Simulation summary

At the r2SCAN+rVV10 level, the reaction Se-Se + HF → Se-F + H-Se of one molecule with one Se-Se bond in amorphous GeSe2 network (at one 2.41 Å bond picked for a low transition state and for a low product, with the attacked Se bonded to 1 Ge and 1 Se, and the leaving Se to 1 Ge and 1 Se at an angle of 86° to the bond, in the product) (remark: a learned potential made the glass) shows a QTAIM charge of the attacked Se center of 0.19 e, a q_Bader(leaving Se) of -0.16 e, an atoms-in-molecules (AIM) net charge of the molecule's fluorine of -0.67 e and a Bader effective charge of the H atom that undergoes transfer of -0.06 e.